We ran r2SCAN+rVV10 on non-crystalline Te0.4S0.37Ge0.18As0.05 (remark: a learned potential made the glass; the alloy has partly unmixed) and found that its zero-frequency dielectric constant is 16.3.
When interstitial Na in amorphous TeO2 (mean over sites) is calculated with r2SCAN (remark: the same calculation in HSE06 failed its lab check; a learned potential made the glass), the (0/+1) donor level above the valence band is 2.52 eV.
We ran r2SCAN+rVV10 on non-crystalline silicon aluminum oxynitride (Si0.69Al0.31O0.487N0.905) (remark: a learned potential made the glass; this method failed its lab check; its conductivities tend to be low) and found that its Allen–Feldman κ at 100 K is 0.495 W m⁻¹ K⁻¹, its Allen–Feldman κ at 150 K is 0.796 W m⁻¹ K⁻¹, its Allen–Feldman κ at 200 K is 1.03 W m⁻¹ K⁻¹, its Allen–Feldman κ at 250 K is 1.20 W m⁻¹ K⁻¹, its Allen–Feldman κ at 400 K is 1.50 W m⁻¹ K⁻¹ and its Allen–Feldman κ at 500 K is 1.61 W m⁻¹ K⁻¹.
When amorphous Al73Ti27 oxide is calculated with r2SCAN with HSE06's shift (remark: a learned potential made the glass), the theoretical Tauc gap is 4.361 eV and the refractive index n at λ = 633 nm is 1.887.